Crystal; System; Method; Remark; Result
OH-covered SiO2 (101) surface (α-cristobalite model) with 4.9 (Si-O)3Si-OH groups per nm²; "etch step (*O)SiF3 + HF(g) + H2O(g) → *OH + H2O(g) + SiF4(g) (HF breaking the last Si-O back bond, with H2O as the proton's relay; once the site has reacted with 2 HF), 1.63 nm² cell"; ωB97M-V//r2SCAN+rVV10 with a CCSD(T) cluster correction; not checked against measurements; "co-adsorption energy of both molecules before reaction (negative if bound) -1.13 eV; net reaction energy including product desorption, relative to the separated reactants -0.06 eV; energy change from the separated reactants to the products as adsorbed, desorption not included -0.97 eV; energy required to desorb both product molecules into the gas phase 0.92 eV"
β-Si3N4(0001) with mixed NH2 (6.0 per nm²) and NH (6.0 per nm²) termination; "reaction N-AlCl2* + NH3 + NH3 → N-AlCl(NH2)* + NH3·HCl (co-reactant's ligand exchange; following N-H* + AlCl3 → N-AlCl2* + HCl; the grafted Al is bonded to one N and two NH2 of the surface), 1.50 nm² cell"; rev-vdW-DF2//r2SCAN+rVV10; not checked against measurements; co-adsorption energy of both molecules before reaction, negative if bound -0.71 eV